| crystal | symmetry | method | remark | formation energy per atom [eV atom⁻¹] |
|---|---|---|---|---|
| Ga7P6Sb | R3m | r2SCAN meta-GGA | - | -0.4 |
| Mg5Y | P4/mmm | BEEF-vdW | - | 0.0 |
| CoNi5Al2 | I4/mmm | HSE06 hybrid DFT | doubtful | -0.4 |
| TiSnTaTe6 | P3m1 | rVV10 | - | -0.3 |
| V9Cr4 | R-3m | PET-OMat-S (machine-learned potential) | - | 0.3 |
| TaCo2 | I4/mmm | RPA@PBEsol | doubtful: it includes the strain energy of another functional's geometry | 0.0 |
| Rb2SeI6 | Fm-3m | DFT-LDA | doubtful: it includes the strain energy of another functional's geometry | -1.0 |
| NiPdSi2 | Pmc21 | DFT-LDA | doubtful: it includes the strain energy of another functional's geometry | -0.6 |
| Ba2Ca2Zn2AsPBi2 | Cm | MACE-MPA-0+D3(BJ) (machine-learned potential) | - | -0.9 |
| La4GeP2Se | Imma | DFT (PBEsol) | - | -1.5 |
| LiYO2 | P4/nmm | r²SCAN+D3(BJ) | - | -3.1 |
| Cd2AlBiO6 | R3 | SevenNet-0 (machine-learned potential) | - | -1.4 |